First-principles data

wurtzite aluminum nitride, B–N complex (B(Al)–N(i)), charge +1, spin 1, about Cs symmetry, nucleus: N with 1 B at 1.61 Å and 3 Al at 1.90 to 1.96 Å, 2.45 Å from the atom with the most spin, mean of 2 alike by HSE06 (remark: the ground state is unsure) => p-orbital spin population in the atom's PAW sphere 0.027 electrons
aqueous cleavage of the Si-O bond of Si-OH at a corner of the cube Si8O12, whose other corners bear H (a cluster model of SiO2) by F⁻, associative pathway, 3 additional explicit waters, etchant concentration 1 mol/L by ωB97M-V/C-PCM//B3LYP-D4 (remark: this method missed its lab check; the change with temperature is unreliable) => log₁₀(k_TST/s⁻¹) per bond (80 °C, [etchant] = 1 M) -5.0
BiSbTe3 [P2/m], Li substitutional on Sb (Li(Sb)), ordered alloy by HSE06 (remark: a further charge may be stable; this method missed its lab check) => highest stable charge state 0.00 e, lowest stable charge state q -2 e
H/Si(111) at 1 ML on top Si sites with 7.8 H atoms per nm² swapped for F, one impact of a neutral 25 eV Ar atom, normal incidence, impact parameter 1.72 Å to F (1.6 Å above the top) and 1.72 Å to Si (at the top), slab at 0 K, at the instant of peak force on the projectile by r²SCAN molecular dynamics (remark: one trajectory, not a mean) => F_projectile 30.3 eV/Å, internuclear distance between the projectile and the closest Si atom 1.61 angstrom, instantaneous projectile kinetic energy 5.21 eV
monoclinic hafnium oxide, Sr–vacancy complex (Sr(Hf)–V(O)), charge +1, spin 1/2, on the O site with 3 Hf at a mean 2.08 Å, about C1 symmetry, nucleus: O with 2 Hf at 2.06 to 2.21 Å and 1 Sr at 2.34 Å, with the most spin by PBEsol on HSE06 geometries (remark: this charge is never the stable one) => a_iso(¹⁷O) -30.6 MHz, ¹⁷O anisotropic hfi parameter (A∥ − a)/2 -73.2 MHz, ¹⁷O NQCC -8.20 MHz, net unpaired spin inside the atomic Voronoi polyhedron 0.495 electrons
(111)-oriented β-PbF2 surface, ligand transfer F* + SiHCl(CH3)2 → Cl* + SiHF(CH3)2, which hands Cl to a top Pb atom (originally bonded to 7 F), surface area of 1.35 nm² per cell by ωB97M-V//r²SCAN+rVV10 (remark: not checked against measurements; may include a rearrangement of the surface; other bonds change too) => ΔEr from the lowest-energy bound state found to the separated products 0.62 eV
second saddle point on the path by which water, aided by NH3, cleaves the Si–N bond of the silicon nitride model compound Si(NH2)(OH)2-NH2 in aqueous solution, 3 further explicit waters, etchant at 1 mol/L, associative path; at this point: H transfer by ωB97M-V/SMD//B3LYP-D4 => Si–N(leaving group) Wiberg bond index 0.36, IAO net charge q(Si) of the central atom 1.78 e, IAO-derived partial atomic charge on the N being displaced -0.76 e
unmodified platinum (111), ordered monolayer of the phosphonic acid C10H6F17O3P (R-PO(OH)2 → RPO3H* + ½ H2, R = 1H,1H,2H,2H-perfluorodecyl) by BEEF-vdW on rev-vdW-DF2 geometries (remark: not checked against measurements; a small difference, which magnifies errors) => differential reaction energy per molecule from 2.50 to 3.00 molecules/nm² (negative = favorable) -1.5 eV, differential reaction energy per molecule from 3.00 to 3.75 molecules/nm² (negative = favorable) -0.7 eV
low-density a-InGaZnO4 model with ρ = 5.53 g·cm⁻³, Zn atom (bonded to 4 O; 3.50 Å from the defect) at an O vacancy with one H 2.6 Å away (charge -1; as H on metal; the missing O was bonded to 2 In and 1 Zn; the metals nearest to the vacant site are In at 1.5 Å, In at 1.9 Å, Zn at 3.3 Å, Zn at 3.4 Å and Zn at 3.5 Å) by HSE06 on r²SCAN geometries (remark: such values missed their lab check; a learned potential made the glass; the structure isn't a minimum in HSE06; metals trap two of the electrons, and in HSE06 such forms are almost never as stable as charge +1) => QCC C_Q for Zn-67 28.2 MHz
Ge4SeS3 [P-1], Ir substitutional on Ge (Ir(Ge)), ordered alloy, Wyckoff 2i, site coordination 2 S + 1 Se, d_avg = 2.48 Å by HSE06 => d_min(Ir–S), q = +1 2.36 angstrom, magnitude of the Ir displacement from its lattice site for defect charge +1 0.91 angstrom, d_min(Ir–S), q = 0 2.35 angstrom, magnitude of the Ir displacement from its lattice site for defect charge 0 0.90 angstrom, d_min(Ir–S), q = -1 2.34 angstrom, magnitude of the Ir displacement from its lattice site for defect charge -1 0.93 angstrom
amorphous Al2O3 with 7.2 F per nm², surface F atom (bonded to Al, and to Mg of the adsorbate; 0.2 Å above the adsorbate-free surface's top heavy atom; one of 2 alike) beside intact adsorbed MgCp2, coverage 0.90 per nm² by r²SCAN ΔSCF on r²SCAN+rVV10 geometries (remark: its lab check passed, but had no case like this; one small patch, and a learned potential made the glass; the surface is metastable, as it has a lower form; partly dissociated, with a bond stretched by over 18%; a bond of the surface opens) => EB(F 1s) (adsorbate-free surface E_vac = 0, calibrated to one experimental line) 693.01 eV
amorphous In-Ga-Zn-O (In:Ga:Zn = 1:4:1), O atom (bonded to 1 In and 2 Ga; 3.00 Å from the defect) at interstitial H (charge -1; as a hydroxyl; nearest metals Ga at 2.4 Å, Ga at 2.5 Å, Ga at 2.6 Å, Ga at 3.0 Å and In at 3.1 Å) by r2SCAN (remark: such values missed their lab check; a learned potential made the glass; metals trap two of the electrons, and in HSE06 such forms are almost never as stable as charge +1) => NQCC C_Q for ¹⁷O 5.29 MHz, electric field gradient asymmetry parameter 0.47